Simulation summary

Cu substituting for Ni at the Σ3 (111)[1$\bar{1}$0] symmetric tilt grain boundary in CsCl-type NiAl, number of solute atoms per unit GB area = 7.04 nm⁻²
functional: LAK + Landauer transport
remark: the same calculation in r2SCAN missed its lab check on pure metals' clean boundaries; may not be converged
change in specific resistance relative to the clean grain boundary: 0.082 fΩ m²
resistance–area product (RA): 0.800 fΩ m²
mean electron reflection probability: 46.3 %
Landauer conductance per unit cross-sectional area: 0.5790 ×10¹⁵ S/m²

S at the Σ7 (111) twist grain boundary in fcc Cu, substituted for Cu, areal solute concentration 0.86 atoms/nm²
functional: PBEsol + Landauer transport
remark: the same calculation in r2SCAN missed its lab check on pure metals' clean boundaries; the solute changed the boundary's structure; may not be converged
change in specific resistance relative to the clean grain boundary: 0.063 fΩ m²
resistance–area product (RA): 0.169 fΩ m²
mean electron reflection probability: 15.8 %
Landauer conductance per unit cross-sectional area: 0.9388 ×10¹⁵ S/m²

Cl substituting for Al at the Σ3 (111)[1-10] symmetric tilt grain boundary in CsCl-type RuAl, 3.24 solute atoms per nm²
functional: PBEsol + Landauer transport
remark: the same calculation in r2SCAN missed its lab check on pure metals' clean boundaries; may not be converged; the boundary changed form in its last relaxation
change in specific resistance relative to the clean grain boundary: 0.030 fΩ m²
resistance–area product (RA): 1.53 fΩ m²
mean electron reflection probability: 67.9 %
Landauer conductance per unit cross-sectional area: 0.4450 ×10¹⁵ S/m²

S-decorated Σ11 (113)[1$\bar{1}$0] STGB of FCC Ir, substituted for Ir, areal solute concentration 1.17 atoms/nm²
functional: LAK + Landauer transport
remark: the same calculation in r2SCAN missed its lab check on pure metals' clean boundaries; may not be converged
change in specific resistance relative to the clean grain boundary: 0.060 fΩ m²
resistance–area product (RA): 0.358 fΩ m²
mean electron reflection probability: 41.8 %
Landauer conductance per unit cross-sectional area: 1.166 ×10¹⁵ S/m²